chalcopyrite MgSnP2; GGA-PBEsol; mean linear thermal expansion coefficient at 300 K (full QHA, PBEsol) 4.1 ×10⁻⁶ K⁻¹; PBEsol percentage of the other modes' thermal expansion cancelled at 300 K by phonons that stiffen on expansion 40 %
Cr3Ni2Si (space group I4_1/a); r2SCAN+rVV10; ρ 6.72 g/cm^3; energy above the lowest-energy combination of other phases 67 meV per atom; cohesive energy Ec 4.52 eV atom⁻¹; DOS(EF) 0.55 per eV per atom
ThZn4 (space group I4/mmm); GGA-PBE; heat of formation -0.29 eV atom⁻¹
La3CN (space group C2/m); HSE06 hybrid DFT; max. atomic moment 0.09 Bohr magnetons; saturation magnetic polarisation Js 0.15 T
SrCd2I6 (space group P-3m1); HSE06+D3; computed E_gap 3.19 eV
UTiSi (space group P4/nmm); r2SCAN+rVV10; heat of formation -0.37 eV atom⁻¹
Pd3BrCl5 (space group P-1); r2SCAN+rVV10; volume per atom 22.8 Å^3/atom
RhH2 (rhodium dihydride) (space group P6_3mc); r2SCAN meta-GGA; ρ 8.42 g/cm^3; energy above the lowest-energy combination of other phases 54 meV per atom; DOS(EF) 0.25 per eV per atom
Gd2Pd2Pb (space group P4/mbm); GGA-PBE; ρ 10.42 g/cm^3; energy above the lowest-energy combination of other phases -45 meV per atom; cohesive energy Ec 4.37 eV atom⁻¹; DOS(EF) 0.61 per eV per atom
Li2HfI6 (space group R3); HSE06 hybrid DFT; computed E_gap 2.85 eV
Nb3PdB6 (space group Amm2); r2SCAN meta-GGA; volume per atom 9.9 Å^3/atom
KMnO2 (space group I-42d); r2SCAN+U; volume per atom 14.6 Å^3/atom